At the r²SCAN level, a 2D sheet of CrSeTe [P3m1] (3-layer-thick film) shows a total magnetic moment per atom of 0.81 Bohr magnetons per atom.
At the PBE+D3(BJ) level, a sheet of VPBr [P63mc] (2 layers) shows a total magnetic moment per atom of 0.13 Bohr magnetons per atom.
According to vdW-DF-C09, LaCoSi [P4/nmm] has a total magnetic moment per atom of 0.08 Bohr magnetons per atom.
According to DFT-LDA, a (100) film of TiSi (about 7 Å thick, with V for the outermost Ti) has a total magnetic moment per atom of 0.00 Bohr magnetons per atom.
At the GGA-PBE level, a sheet of α-TiCl3 [R-3] (1 layer) shows a total magnetic moment per atom of 0.25 Bohr magnetons per atom.
According to LDA+U, MnCrAl2O4Cl4 [Fmm2] has a total magnetic moment per atom of 0.58 Bohr magnetons per atom.
According to GGA-PBE, caesium hexafluoromanganate(IV) [Fm-3m] has a total magnetic moment per atom of 0.33 Bohr magnetons per atom.
At the GGA-PBEsol level, a film, in (10-10) orientation, of vanadium monophosphide (thickness ≈ 8 Å, S substituted for the outermost P) (remark: doubtful) shows a total magnetic moment per atom of 0.11 Bohr magnetons per atom.
At the GGA-PBE level, IrMn [P4/mmm] (remark: doubtful) shows a total magnetic moment per atom of 0.54 Bohr magnetons per atom.
According to GGA-PBEsol, L12 Fe3Ni [Pm-3m] has a total magnetic moment per atom of 2.04 Bohr magnetons per atom.
According to WC, the (110) surface of MnZn [Pm-3m] (8.3 Å slab) has a total magnetic moment per atom of 1.56 Bohr magnetons per atom.
According to HSE, Zr4CrN5 [Immm] has a total magnetic moment per atom of 0.31 Bohr magnetons per atom.